| Formula | Symmetry | Functional | Result |
|---|---|---|---|
| Ta3SBr7 | Cm | r²SCAN+rVV10 | √⟨u²⟩ per Cartesian component for Ta at 298 K 0.085 Å; √⟨u²⟩ per Cartesian component for S at 298 K 0.094 Å; √⟨u²⟩ per Cartesian component for Br at 298 K 0.104 Å |
| cesium silver indium chloride double perovskite | - | r²SCAN+rVV10 | √⟨u²⟩ per Cartesian component for Cs at 298 K 0.157 Å; √⟨u²⟩ per Cartesian component for Ag at 298 K 0.130 Å; √⟨u²⟩ per Cartesian component for In at 298 K 0.108 Å; √⟨u²⟩ per Cartesian component for Cl at 298 K 0.161 Å |
| ZnMgO2 | I-42d, tetragonal | DFT (r2SCAN) | √⟨u²⟩ per Cartesian component for Mg at 298 K 0.081 Å; √⟨u²⟩ per Cartesian component for Zn at 298 K 0.084 Å; √⟨u²⟩ per Cartesian component for O at 298 K 0.082 Å |
| monoclinic aluminium niobate | C2/m, monoclinic | DFT (r2SCAN) | √⟨u²⟩ per Cartesian component for Al at 298 K 0.062 Å; √⟨u²⟩ per Cartesian component for Nb at 298 K 0.053 Å; √⟨u²⟩ per Cartesian component for O at 298 K 0.076 Å |
| NaC6O2Br4 | P2_1/c, monoclinic | r²SCAN+rVV10 | √⟨u²⟩ per Cartesian component for Na at 298 K 0.176 Å; √⟨u²⟩ per Cartesian component for C at 298 K 0.131 Å; √⟨u²⟩ per Cartesian component for O at 298 K 0.155 Å; √⟨u²⟩ per Cartesian component for Br at 298 K 0.157 Å |
| dysprosium orthoferrite | Pnma, orthorhombic | r²SCAN+U | √⟨u²⟩ per Cartesian component for Dy at 298 K 0.067 Å; √⟨u²⟩ per Cartesian component for Fe at 298 K 0.062 Å; √⟨u²⟩ per Cartesian component for O at 298 K 0.075 Å |
| Cs2KMnF6 | I4/mmm | r²SCAN+U | √⟨u²⟩ per Cartesian component for Cs at 298 K 0.134 Å; √⟨u²⟩ per Cartesian component for K at 298 K 0.111 Å; √⟨u²⟩ per Cartesian component for Mn at 298 K 0.095 Å; √⟨u²⟩ per Cartesian component for F at 298 K 0.150 Å |
| Ba4SiP4 | P-43n, cubic | r²SCAN+rVV10 | √⟨u²⟩ per Cartesian component for Ba at 298 K 0.109 Å; √⟨u²⟩ per Cartesian component for Si at 298 K 0.091 Å; √⟨u²⟩ per Cartesian component for P at 298 K 0.106 Å |
| BaNiGe | Pnma | DFT (r2SCAN) | √⟨u²⟩ per Cartesian component for Ba at 298 K 0.119 Å; √⟨u²⟩ per Cartesian component for Ni at 298 K 0.102 Å; √⟨u²⟩ per Cartesian component for Ge at 298 K 0.108 Å |
| Hf3Ca2O8 | C2/m, monoclinic | DFT (r2SCAN) | √⟨u²⟩ per Cartesian component for Ca at 298 K 0.081 Å; √⟨u²⟩ per Cartesian component for Hf at 298 K 0.067 Å; √⟨u²⟩ per Cartesian component for O at 298 K 0.080 Å |
| PbCs2O2 | P-1, triclinic | r²SCAN+rVV10 | √⟨u²⟩ per Cartesian component for Cs at 298 K 0.149 Å; √⟨u²⟩ per Cartesian component for Pb at 298 K 0.139 Å; √⟨u²⟩ per Cartesian component for O at 298 K 0.152 Å |
| BaAl2SnS6 | C2/c | r²SCAN+rVV10 | √⟨u²⟩ per Cartesian component for Ba at 298 K 0.110 Å; √⟨u²⟩ per Cartesian component for Al at 298 K 0.098 Å; √⟨u²⟩ per Cartesian component for Sn at 298 K 0.106 Å; √⟨u²⟩ per Cartesian component for S at 298 K 0.105 Å |
| Cr2Cs3Br9 | P6_3/mmc, hexagonal | r²SCAN+U+rVV10 | √⟨u²⟩ per Cartesian component for Cs at 298 K 0.161 Å; √⟨u²⟩ per Cartesian component for Cr at 298 K 0.125 Å; √⟨u²⟩ per Cartesian component for Br at 298 K 0.148 Å |
| Hg4OF6 | P63mc | DFT (r2SCAN) | √⟨u²⟩ per Cartesian component for Hg at 298 K 0.118 Å; √⟨u²⟩ per Cartesian component for O at 298 K 0.101 Å; √⟨u²⟩ per Cartesian component for F at 298 K 0.144 Å |
| Fe2ScSi2 | Pbcm, orthorhombic | DFT (r2SCAN) | √⟨u²⟩ per Cartesian component for Sc at 298 K 0.065 Å; √⟨u²⟩ per Cartesian component for Fe at 298 K 0.060 Å; √⟨u²⟩ per Cartesian component for Si at 298 K 0.065 Å |
| barium chloride | P-62m, hexagonal | r²SCAN+rVV10 | √⟨u²⟩ per Cartesian component for Ba at 298 K 0.118 Å; √⟨u²⟩ per Cartesian component for Cl at 298 K 0.131 Å |
| OsCl4 | Cmmm | r²SCAN+rVV10 | √⟨u²⟩ per Cartesian component for Os at 298 K 0.112 Å; √⟨u²⟩ per Cartesian component for Cl at 298 K 0.143 Å |
| Hg2OCl | C2/c | DFT (r2SCAN) | √⟨u²⟩ per Cartesian component for Hg at 298 K 0.123 Å; √⟨u²⟩ per Cartesian component for O at 298 K 0.112 Å; √⟨u²⟩ per Cartesian component for Cl at 298 K 0.142 Å |
| TaIn2BiO8 | Cmmm, orthorhombic | DFT (r2SCAN) | √⟨u²⟩ per Cartesian component for Bi at 298 K 0.067 Å; √⟨u²⟩ per Cartesian component for In at 298 K 0.066 Å; √⟨u²⟩ per Cartesian component for Ta at 298 K 0.073 Å; √⟨u²⟩ per Cartesian component for O at 298 K 0.084 Å |
| CoGeF6 | R-3, rhombohedral | r²SCAN+U | √⟨u²⟩ per Cartesian component for Co at 298 K 0.085 Å; √⟨u²⟩ per Cartesian component for Ge at 298 K 0.077 Å; √⟨u²⟩ per Cartesian component for F at 298 K 0.108 Å |
| CaGe3 | I4/mmm | DFT (r2SCAN) | √⟨u²⟩ per Cartesian component for Ca at 298 K 0.107 Å; √⟨u²⟩ per Cartesian component for Ge at 298 K 0.109 Å |
| LaAlB2O6 | R-3, rhombohedral | DFT (r2SCAN) | √⟨u²⟩ per Cartesian component for La at 298 K 0.090 Å; √⟨u²⟩ per Cartesian component for Al at 298 K 0.069 Å; √⟨u²⟩ per Cartesian component for B at 298 K 0.075 Å; √⟨u²⟩ per Cartesian component for O at 298 K 0.091 Å |
| K2CaZrSe4 | P2/m | r²SCAN+rVV10 | √⟨u²⟩ per Cartesian component for K at 298 K 0.127 Å; √⟨u²⟩ per Cartesian component for Ca at 298 K 0.099 Å; √⟨u²⟩ per Cartesian component for Zr at 298 K 0.097 Å; √⟨u²⟩ per Cartesian component for Se at 298 K 0.095 Å |
| Hf2ZrNi4As4 | Pm | DFT (r2SCAN) | √⟨u²⟩ per Cartesian component for Hf at 298 K 0.066 Å; √⟨u²⟩ per Cartesian component for Zr at 298 K 0.065 Å; √⟨u²⟩ per Cartesian component for Ni at 298 K 0.080 Å; √⟨u²⟩ per Cartesian component for As at 298 K 0.070 Å |